Calculated properties

We ran r²SCAN+rVV10 on a free-standing (112) film of 8 cation layers cut from tetragonal (P42/nmc) Hf0.5Zr0.5O2 (indexed on a 3.6 × 3.6 × 5.2 Å cell, Hf and Zr in alternate planes, with 3 × (O replaced by NH) on each face per 37 Å² cell) (remark: not checked against measurements; sensitive to the arrangement of H) and found that its absolute vacuum-level difference between the two surfaces is 0.00 eV.

When NH4⁺-assisted Si–Ge cleavage by aqueous HF2⁻ in the SiH2(GeH3)-GeH3 model of SiGe (3 further explicit waters, etchant at 1 mol/L, its parts already together, associative path) is calculated with ωB97M-V/SMD//B3LYP-D4 (remark: this method missed its lab check; no saddle was found, so a constrained structure stands in for it), the free energy of the third transition state (Si–F bond forming, hydrogen transfer) with respect to the isolated reactants at 25 °C is 85.8 kJ mol⁻¹.